Simulation summary

Crystal & Symmetry & System & Functional & Remark & Result \\
\hline
α-cristobalite SiO$_2$(101) surface with 2.4 OSi(CH3)3 and 2.4 OH groups per nm² & - & Cl atom (bonded to Nb; Cl-Nb 2.32 Å; one of 4 alike) of intact adsorbed NbCl5, coverage 0.61 per nm² & PBEsol ΔSCF on r2SCAN+rVV10 geometries & not checked against measurements; one of several forms of this termination & Cl 2p3/2 CLS relative to gas-phase NbCl$_5$ (Cl bonded to Nb, averaged over 5 atoms) -2.02 eV \\
clean m-ZrO$_2$($\bar{1}$11) & - & reacted Br2 (split into Br (on Zr) and Br (on O and Zr)), coverage 0.75 per nm² & r2SCAN on r2SCAN+rVV10 geometries & other products may be lower & adsorption-induced vacuum level shift ΔE$_{vac}$ (relative to the surface without adsorbate) 0.24 eV \\
lanthanum at the [1$\bar{1}$0] tilt Σ3 (112) symmetric coincidence-site-lattice grain boundary in BCC Mo & - & one solute atom per 0.73 nm² & PBEsol & only its sign in r2SCAN was checked against measurements & free-surface minus interface segregation energy per solute atom (Rice-Wang, negative = embrittling), with the solute at its as-cleaved surface site -4.07 eV \\
amorphous In-Zn oxide (In:Zn = 5:1) & - & O atom (bonded to 3 In and 1 Zn; 3.85 Å from the defect) at interstitial H (charge -1; as H on metal; nearest metals In at 1.8 Å, In at 2.2 Å, In at 2.8 Å, In at 3.0 Å and In at 3.3 Å) & r2SCAN & not checked against measurements; a learned potential made the glass; the structure isn't a minimum in HSE06; usually not the lowest form at this charge; without the cell's charged background, about 0.2 eV higher per unit of positive charge; with the core hole its sign may differ & O 1s XPS binding energy shift (initial-state approximation) referenced to the mean of all O sites in the defect-free film -0.07 eV; ΔE$_B$(O 1s, initial state) with respect to the same site in the defect-free cell -0.07 eV \\
hydroxylated monoclinic HfO$_2$($\bar{1}$11), with 2.3 terminal OH and 2.3 bridging OH per nm² & - & reaction O-H* + PCl3 → O-PCl2* + HCl (first ligand exchange), 1.31 nm² cell & RPBE//r2SCAN+rVV10 & not checked against measurements & adsorption energy prior to reaction (negative values indicate binding) 0.34 eV; ΔE$_{rxn}$ (separated reactants → separated products) -0.35 eV \\
O-deficient, Nd-doped monoclinic ZrO$_2$ (P21/c), 6.25% of cation sites holding Nd and 1.56% of O sites empty for charge neutrality & - & clamped to the polar phase's (001) plane at -2% biaxial strain, in its own lowest orientation, one quasi-random Zr30Nd2O63 cell & r2SCAN+rVV10 & - & effective coordination number (ECN) of Nd 6.1; d$_{mean}$(Nd), bond length 2.309 angstrom; effective coordination number (ECN) of Zr 6.6; d$_{mean}$(Zr), bond length 2.124 angstrom; effective coordination number (ECN) of O 3.3; d$_{mean}$(O), bond length 2.128 angstrom \\
zinc-blende ZnS & F-43m & In migration by the vacancy mechanism, path: the lowest for long-range travel, on Zn's site, paired with a vacancy of Zn, charge -1 & r2SCAN & not checked against measurements & migration energy ΔE$_m$ 1.41 eV \\
bare β-Si3N4(0001) & - & F atom (bonded to Si; the higher in binding energy of 2 such) of intact adsorbed SiF4, coverage 0.67 per nm² & PBEsol ΔSCF on r2SCAN+rVV10 geometries & its lab check passed, but had no case like this; the surface is metastable, as it has a lower form; partly dissociated, with a bond stretched by over 18%; at best metastable, as a reacted form is lower & F 1s core-level binding energy (CLBE, from the surface's pre-adsorption vacuum level, aligned to one measured peak) 693.26 eV \\
Cu (copper) & Fm$\bar{3}$m, #225 & cleavage along a (111) plane decorated with H interstitials, 36.17 H per nm² or 2 per primitive cell of the plane, neutral cell, cut between atomic planes 2.06 Å apart, with H in the crystal before cleaving & r2SCAN & the guests by themselves already part the crystal; on a coarser k-mesh & sheet-normal dilatation 2.07 angstrom \\
beta-Ga2O3 & C2/m & Rh on Ga's site, on the Ga site with 6 O neighbours at a mean 2.00 Å, net spin 1 μB at charge +1 and 0 μB at charge 0 & DD-r2SCAN & such values missed their lab check & vertical emission energy for radiative electron capture at charge state +1 2.65 eV; vertical electron photoionization energy of the defect in charge state 0 4.25 eV \\
4H-SiC(0001) with all other sites capped by H & - & reaction H(g) + NH2* → NH* + H2(g) (abstraction by a radical) at a surface Si atom, a neighbouring Si bears H, 0.98 nm² cell & transition-state theory on HSE06-D3(BJ)//r2SCAN+rVV10 & r2SCAN+rVV10 missed its lab check on barriers & base-10 logarithm of the per-site rate (s⁻¹, per free site) of barrier crossing from the gas at 1 Torr and 1100 °C 2.7; base-10 logarithm of the per-site rate (s⁻¹, per free site) of barrier crossing from the gas at 1 Torr and 1350 °C 3.1; base-10 logarithm of the per-site rate (s⁻¹, per free site) of barrier crossing from the gas at 1 Torr and 1600 °C 3.3 \\
rutile stannic oxide & P4$_2$/mnm, #136 & $\mathrm{S_{O}}$, net spin 0 μB at charge +6 and 1 μB at charge +5, in a metastable form at charge +5 & HSE06 & it has rearranged away from the named sites; one charge is never the lowest (negative U); the same atoms are lower as another defect; an unsure charge correction & (6+/5+) transition level above the valence band 1.82 eV; (6+/5+) transition level below the conduction band 1.04 eV \\
freestanding Hf$_{0.5}$Zr$_{0.5}$O$_2$ membrane with (100) faces and 3 cation layers, derived from the polar oIII polymorph (Pca2_1) & - & polar axis c, Hf and Zr in alternate planes, bare & r2SCAN+rVV10 & not checked against measurements; it may have no barrier to the lower form; only metastable; the k-mesh can miss a band edge & ionization energy I at the face with positive polarization charge 7.19 eV; IP (P⁻ surface) 7.32 eV; electron affinity (positive polarization face) 3.44 eV; electron affinity (negative polarization face) 3.57 eV; calculated VBM–CBM gap (counting any surface states) 3.8 eV \\
gaseous In(OiPr)3 & - & name: triisopropoxoindium & G0W0@ωB97X-D3(BJ)//ωB97X-D3(BJ) & not checked against measurements & binding energy of occupied level 14, counted from the highest, with levels of like energy grouped 18.9 eV; binding energy of occupied level 15, counted from the highest, with levels of like energy grouped 19.3 eV; binding energy of occupied level 16, counted from the highest, with levels of like energy grouped 22.4 eV; binding energy of occupied level 17, counted from the highest, with levels of like energy grouped 23.7 eV; binding energy of occupied level 18, counted from the highest, with levels of like energy grouped 24.0 eV; binding energy of occupied level 19, counted from the highest, with levels of like energy grouped 24.8 eV \\
hydroxylated α-Al$_2$O$_3$(0001) with a bridging OH density of 15.3 nm⁻² & - & band of the rock of CH2 bonded to C and Si (mixed with the Si-C stretch of CH2 bonded to C and Si; the lower in wavenumber of 2 such; one mode per cell) at the reacting site after the step O-H* + Si(nPr)Cl3 → O-Si(nPr)Cl2* + HCl, 1.4 nm² cell & r2SCAN+rVV10 & not checked against measurements; the product may have lower forms & infrared intensity I$_⊥$ (per cell, field perpendicular to the surface plane) 22 km/mol \\
zircon-type hafnium orthosilicate & - & $\mathrm{Fe_{Si}}$ & HSE06 & less sure for a partly filled d or f shell; the host's gap may be too narrow; this method missed its lab check & (1+/0) donor level above the valence band 1.15 eV; (1+/0) donor level below the conduction band 6.09 eV; (0/1−) acceptor level above the valence band 1.96 eV; (0/1−) acceptor level below the conduction band 5.28 eV; (1−/2−) double acceptor level above the valence band 5.21 eV; (1−/2−) double acceptor level below the conduction band 2.04 eV \\
zinc-blende gallium(III) phosphide & - & $\mathrm{O_{P}}$-$\mathrm{Si_{Ga}}$ pair, charge -1, spin 1/2, about C1 symmetry, nucleus: P with 4 Ga at 2.35 to 2.57 Å, 2.57 Å from the atom with the most spin & HSE06 & this charge is never the stable one & Voronoi spin population of the atom 0.044 electrons; PAW-sphere s spin population of the atom 0.012 electrons; p-projected spin magnetization within the atom's PAW sphere 0.008 electrons; d contribution to the site's PAW-sphere spin magnetisation 0.003 electrons \\
amorphous In-Ga-Zn oxide (In:Ga:Zn = 1:1:4) & - & O atom (bonded to 2 In and 2 Zn; 3.42 Å from the defect) at an O vacancy holding one H (charge +1; as H on metal; the missing O was bonded to 1 In, 1 Ga and 2 Zn; nearest metals Ga at 1.8 Å, Zn at 2.0 Å, In at 2.5 Å, Zn at 2.6 Å and Ga at 3.2 Å) & r2SCAN & such values missed their lab check; a learned potential made the glass & ¹⁷O QCC (C_Q) 3.09 MHz; asymmetry η$_Q$ of the quadrupole coupling tensor 0.29 \\
gaseous FeI2(CO)2 & - & name: dicarbonyldiiodoiron & G0W0@ωB97X-D3(BJ)//ωB97X-D3(BJ) & not checked against measurements; a ground state's spin is unsure & binding energy of occupied level 19, counted from the highest, with levels of like energy grouped 17.9 eV; binding energy of occupied level 20, counted from the highest, with levels of like energy grouped 20.5 eV; binding energy of occupied level 21, counted from the highest, with levels of like energy grouped 20.8 eV; binding energy of occupied level 22, counted from the highest, with levels of like energy grouped 20.8 eV; binding energy of occupied level 23, counted from the highest, with levels of like energy grouped 37.1 eV \\
the reaction Ir(acac)(CO)2* → Ir(acac)(CO)* + CO* on Ir(211) precovered with 2.2 B per nm² & - & 1.82 nm² cell, acac: acetylacetonate & harmonic transition-state theory on optB88-vdW//rev-vdW-DF2 & the same calculation in rev-vdW-DF2 missed its lab check on clean surfaces' barriers; may be too fast, as any rise to the separated fragments isn't counted & log10 of the forward rate constant in s⁻¹ at 200 °C 10.6; log10 of the forward rate constant in s⁻¹ at 300 °C 11.0; log10 of the forward rate constant in s⁻¹ at 400 °C 11.2; log10 of the reaction probability per gas-surface collision at 300 °C 0.0 \\
initially bare amorphous InGaZnO4, then modified (added HF: 6.0 per nm²) & - & recoil ejection of F from the surface, kick along the outward normal to the F atom, which has 1 F-Zn and 1 F-In bonds to the surface and lies 0.38 Å below the highest atom, 1.16 nm² cell at 0 K & PBEsol on r2SCAN geometries & not checked against measurements; a learned potential made the glass & unrelaxed binding energy of F (cost of removal as a neutral atom, all atoms fixed) 5.74 eV \\
Si$_{40}$O$_{40}$N$_{18}$C$_{10}$H$_{14}$ model of amorphous SiOCN with 11 at.% hydrogen & - & reaction Si-N + HBr → Si-Br + H-N of one molecule with one Si-N bond, at one 1.73 Å bond picked as typical, with the attacked Si bonded to 3 O and 1 N, and the leaving N to 3 Si at angles of 115° and 122° to the bond, with the molecule beside it, before it reacts & r2SCAN+rVV10 & the glass is a bond-switching model & partial charge of the attacked silicon from Bader analysis 3.21 e; net atomic charge of the leaving N from Bader analysis -2.33 e; partial charge (Bader) on the molecule's Br -0.24 e; Bader charge of the transferred hydrogen 0.25 e \\
gas-phase reaction Rh(NH$_2$)$_2$Cl + NH$_3$ → Rh(NH$_2$)$_3$ + HCl & - & - & r2SCAN-D4//ωB97X-D3(BJ) & the same calculation in ωB97M-V missed its lab check on transition metals' reaction enthalpies & heat of reaction ΔH at 298 K 51.9 kJ mol⁻¹ \\
Re/Fe(100) (single adatom) & - & - & RPBE & - & shortest distance to an Fe atom at the most stable adsorption site 2.39 angstrom; adatom z coordinate at its ground-state site, with the clean surface's topmost atom at z = 0 1.33 angstrom; Bader charge at the lowest-energy site -0.43 e; abs(m$_s$) of the adatom from Hirshfeld partitioning, lowest-energy adsorption site 0.04 Bohr magnetons \\